First-principles data

1T-PtSe2 (P-3m1), neutral H interstitial, 27-atom cell, Pt-rich; optB88-vdW (remark: doubtful: it includes the strain energy of another functional's geometry); formation energy E_f 1.18 eV
L10 VIr (P4/mmm), neutral B interstitial, under +0.75% of biaxial strain in the (001) plane, 32-atom cell, Ir-rich; MACE-MPA-0 (machine-learned potential); formation energy E_f 0.81 eV
B5NP4 (Cm), neutral P vacancy (site 1 of 4), 30-atom cell, from the pure elements; PBEsol; formation energy E_f 4.53 eV
AlGa4PAs4 (P1), neutral As vacancy (site 3 of 4), 30-atom host supercell, chemical potentials taken from the elemental phases; PBE (remark: doubtful); formation energy E_f 2.86 eV
PbSb4Te7 (P-3m1), neutral Sb-on-Te antisite (site 1 of 4), 36-atom host supercell, chemical potentials taken from the elemental phases; LDA; formation energy E_f 0.47 eV
In2Sc2YN5 (Cm), neutral N vacancy (next to 1 In, 3 Sc and 2 Y), 30-atom host supercell, chemical potentials taken from the elemental phases; PBEsol; formation energy E_f 3.33 eV
Mo3WSeTe7 (P3m1), neutral W-on-Te antisite (site 5 of 7), 36-atom host supercell, chemical potentials taken from the elemental phases; r2SCAN (remark: doubtful: it includes the strain energy of another functional's geometry); formation energy E_f 4.82 eV
iron hemiboride (I4/mcm), neutral B vacancy, 24-atom host supercell, B-rich regime; MACE-MPA-0 (machine-learned potential); formation energy E_f 1.67 eV